Computed values

* LiNbO2 (P63/mmc), +3% uniaxial deformation along [1-100]: HSE06 theoretical smallest direct gap 2.142 eV, hole mass (harmonic mean over directions) 0.614 m_e, energy relative to the unstrained cell 10.07 meV/atom, uniaxial stress, positive in tension 11.72 GPa
* CoPd2PtGe8 (C2): PBEsol volume 16.3 Å³/atom